Simulation summary

Compound & Symmetry & Method & Result \\
\hline
AgZnGaSe$_{3}$ & C222$_{1}$ & r2SCAN & density 5.51 g/cm³; energy above competing phases 13 meV/atom; cohesive energy 3.09 eV/atom \\
Ca$_{2}$RhO$_{3}$ & Immm & r2SCAN & density 4.95 g/cm³; energy above competing phases 89 meV/atom; cohesive energy 5.36 eV/atom; states at Fermi level 0.16 per eV per atom \\
As2Te2Se & R-3m & r²SCAN+rVV10 & density 6.01 g/cm³; energy above competing phases -1 meV/atom; cohesive energy 2.80 eV/atom \\
KAg2As2 & I4/mmm & r2SCAN & density 5.99 g/cm³; energy above competing phases 47 meV/atom; cohesive energy 2.71 eV/atom; states at Fermi level 0.25 per eV per atom \\
TeSeCl & C2/m & r²SCAN+rVV10 & density 4.67 g/cm³; energy above competing phases 33 meV/atom; cohesive energy 2.48 eV/atom; states at Fermi level 0.03 per eV per atom \\
HfRbSe2 & P-3m1 & r²SCAN+rVV10 & density 6.71 g/cm³; energy above competing phases 83 meV/atom; cohesive energy 4.67 eV/atom; states at Fermi level 0.46 per eV per atom \\
ordered Mg$_{0.9375}$Cd$_{0.0625}$ & P-6m2 & r2SCAN & density 2.22 g/cm³; energy above competing phases 4 meV/atom; cohesive energy 1.69 eV/atom; states at Fermi level 0.34 per eV per atom \\
Sc$_{2}$BiP & R-3m & r2SCAN & density 6.07 g/cm³; energy above competing phases 46 meV/atom; cohesive energy 4.66 eV/atom; states at Fermi level 0.27 per eV per atom \\